We ran r²SCAN+rVV10 on BaKPS$_4$ (Pnma) and found that its K root mean square displacement (1D RMSD) at 0 K is 0.076 Å, its Ba root mean square displacement (1D RMSD) at 0 K is 0.042 Å, its P root mean square displacement (1D RMSD) at 0 K is 0.050 Å and its S root mean square displacement (1D RMSD) at 0 K is 0.062 Å.
We ran r²SCAN on W$_2$C (tungsten hemicarbide) (Pbcn) and found that its W root mean square displacement (1D RMSD) at 0 K is 0.027 Å and its C root mean square displacement (1D RMSD) at 0 K is 0.048 Å.
When Br$_7$Nb$_3$Se (P3m1) is calculated with r²SCAN+rVV10, the Nb root mean square displacement (1D RMSD) at 0 K is 0.036 Å, the Se root mean square displacement (1D RMSD) at 0 K is 0.039 Å and the Br root mean square displacement (1D RMSD) at 0 K is 0.044 Å.
We ran r²SCAN on yttrium iridium oxide (Y$_6$IrO$_{12}$) (R$\bar{3}$) and found that its Y root mean square displacement (1D RMSD) at 0 K is 0.035 Å, its Ir root mean square displacement (1D RMSD) at 0 K is 0.025 Å and its O root mean square displacement (1D RMSD) at 0 K is 0.055 Å.
When tetragonal lanthanum oxide fluoride (P4/nmm) is calculated with r²SCAN, the La root mean square displacement (1D RMSD) at 0 K is 0.032 Å, the O root mean square displacement (1D RMSD) at 0 K is 0.057 Å and the F root mean square displacement (1D RMSD) at 0 K is 0.065 Å.
When phosgenite-type lead carbonate bromide is calculated with r²SCAN, the Pb root mean square displacement (1D RMSD) at 0 K is 0.043 Å, the C root mean square displacement (1D RMSD) at 0 K is 0.056 Å, the O root mean square displacement (1D RMSD) at 0 K is 0.069 Å and the Br root mean square displacement (1D RMSD) at 0 K is 0.055 Å.
We ran r²SCAN on Sr2CaAlO4F (Fmmm) and found that its Sr root mean square displacement (1D RMSD) at 0 K is 0.040 Å, its Ca root mean square displacement (1D RMSD) at 0 K is 0.047 Å, its Al root mean square displacement (1D RMSD) at 0 K is 0.042 Å, its O root mean square displacement (1D RMSD) at 0 K is 0.062 Å and its F root mean square displacement (1D RMSD) at 0 K is 0.065 Å.
When Rb2Te2 (Pbam) is calculated with r²SCAN+rVV10, the Rb root mean square displacement (1D RMSD) at 0 K is 0.055 Å and the Te root mean square displacement (1D RMSD) at 0 K is 0.047 Å.
When Ag2HfF6 (P-62m) is calculated with r²SCAN, the Ag root mean square displacement (1D RMSD) at 0 K is 0.047 Å, the Hf root mean square displacement (1D RMSD) at 0 K is 0.030 Å and the F root mean square displacement (1D RMSD) at 0 K is 0.062 Å.
We ran r²SCAN on BeSnAsP (I212121) and found that its Be root mean square displacement (1D RMSD) at 0 K is 0.068 Å, its Sn root mean square displacement (1D RMSD) at 0 K is 0.037 Å, its As root mean square displacement (1D RMSD) at 0 K is 0.040 Å and its P root mean square displacement (1D RMSD) at 0 K is 0.048 Å.
We ran r²SCAN+U+rVV10 on cesium manganese chloride (CsMn$_4$Cl$_9$) (I4$_1$/a) and found that its Cs root mean square displacement (1D RMSD) at 0 K is 0.053 Å, its Mn root mean square displacement (1D RMSD) at 0 K is 0.054 Å and its Cl root mean square displacement (1D RMSD) at 0 K is 0.060 Å.
We ran r²SCAN on yttrium gold antimonide (Y$_3$Au$_3$Sb$_4$) (I$\bar{4}$3d) and found that its Y root mean square displacement (1D RMSD) at 0 K is 0.042 Å, its Au root mean square displacement (1D RMSD) at 0 K is 0.035 Å and its Sb root mean square displacement (1D RMSD) at 0 K is 0.037 Å.
When O$_4$Pr$_4$Se$_3$ (Amm2) is calculated with r²SCAN, the Pr root mean square displacement (1D RMSD) at 0 K is 0.033 Å, the O root mean square displacement (1D RMSD) at 0 K is 0.055 Å and the Se root mean square displacement (1D RMSD) at 0 K is 0.045 Å.
We ran r²SCAN on CuPt-ordered Ga2AsP (R3m) and found that its Ga root mean square displacement (1D RMSD) at 0 K is 0.042 Å, its As root mean square displacement (1D RMSD) at 0 K is 0.039 Å and its P root mean square displacement (1D RMSD) at 0 K is 0.047 Å.
We ran r²SCAN on BaSrF4 (I41/amd) and found that its Ba root mean square displacement (1D RMSD) at 0 K is 0.036 Å, its Sr root mean square displacement (1D RMSD) at 0 K is 0.040 Å and its F root mean square displacement (1D RMSD) at 0 K is 0.065 Å.
When wurtzstannite copper zinc tin sulphide is calculated with r²SCAN, the Cu root mean square displacement (1D RMSD) at 0 K is 0.053 Å, the Zn root mean square displacement (1D RMSD) at 0 K is 0.048 Å, the Sn root mean square displacement (1D RMSD) at 0 K is 0.038 Å and the S root mean square displacement (1D RMSD) at 0 K is 0.050 Å.